Simulation summary

Formula & System & Theory & Remark & M_tot per cell [μB] & Largest atomic spin magnetic moment [μB] \\
\hline
NaCl-type tin(II) selenide & point defect Rh_Sn, 1 of 27 replaced & r²SCAN & doubtful: the moment doesn't fit the electron count, so bands are partly filled on this k-mesh & 2 & 1.335 \\